DFT results

compound	space group	theory	result
TlHoSiS4	P2_1/m, monoclinic	r²SCAN+rVV10	centre of gravity of the occupied S 3p states with respect to the top of the valence band -2.12 eV
Rb2NaTlCl6	P21/c	r²SCAN+rVV10	centre of gravity of the occupied Cl 3p states with respect to the top of the valence band -0.83 eV
GeH2I2	C2/m, monoclinic	r²SCAN+rVV10	centre of gravity of the occupied I 5p states with respect to the top of the valence band -1.95 eV
SrAg2PbBr6	R-3, rhombohedral	r²SCAN+rVV10	centre of gravity of the occupied Br 4p states with respect to the top of the valence band -2.16 eV
YHBrCl	R3m	r²SCAN+rVV10	centre of gravity of the occupied Cl 3p states with respect to the top of the valence band -2.61 eV
KPbFe2Br8	C2/m, monoclinic	r²SCAN+U+rVV10	centre of gravity of the occupied Fe 3d states with respect to the top of the valence band -5.22 eV; Br 4p orbital occupancy per atom 5.5; centre of gravity of the occupied Br 4p states with respect to the top of the valence band -2.29 eV
K2TeSe3	P21/c	r²SCAN+rVV10	centre of gravity of the occupied Se 4p states with respect to the top of the valence band -1.18 eV
Sc2Si9B36C	Cm, monoclinic	DFT (r2SCAN)	centre of gravity of the occupied C 2p states with respect to the top of the valence band -3.60 eV
Cs2TlAg3Cl6	P4/mmm, tetragonal	r²SCAN+rVV10	centre of gravity of the occupied Ag 4d states with respect to the top of the valence band -3.59 eV; Cl 3p orbital occupancy per atom 5.6; centre of gravity of the occupied Cl 3p states with respect to the top of the valence band -3.52 eV
Tl3NdDy2Te6	C2/m, monoclinic	r²SCAN+rVV10	centre of gravity of the occupied Te 5s states with respect to the top of the valence band -11.23 eV; Te 5p orbital occupancy per atom 4.5; centre of gravity of the occupied Te 5p states with respect to the top of the valence band -2.71 eV
RbTl3Br6	P21/c	r²SCAN+rVV10	centre of gravity of the occupied Br 4p states with respect to the top of the valence band -1.39 eV
LaCuSnS3	Pnma, orthorhombic	DFT (r2SCAN)	centre of gravity of the occupied Sn 5s states with respect to the top of the valence band -5.81 eV; Sn 5p orbital occupancy per atom 1.5; S 3p orbital occupancy per atom 4.8; centre of gravity of the occupied S 3p states with respect to the top of the valence band -3.18 eV
KLiPu2Te4	Cmcm, orthorhombic	r²SCAN+rVV10	centre of gravity of the occupied Te 5s states with respect to the top of the valence band -10.40 eV; Te 5p orbital occupancy per atom 4.6; centre of gravity of the occupied Te 5p states with respect to the top of the valence band -1.98 eV
CsAg2LaCl6	C2/c, monoclinic	r²SCAN+rVV10	centre of gravity of the occupied La 4f states with respect to the top of the valence band -1.73 eV; Cl 3p orbital occupancy per atom 5.6; centre of gravity of the occupied Cl 3p states with respect to the top of the valence band -2.34 eV
KNa2Tl3Br6	C2/m	r²SCAN+rVV10	centre of gravity of the occupied Br 4p states with respect to the top of the valence band -1.66 eV
K2UCl6	P-1	r²SCAN+U	centre of gravity of the occupied Cl 3p states with respect to the top of the valence band -2.37 eV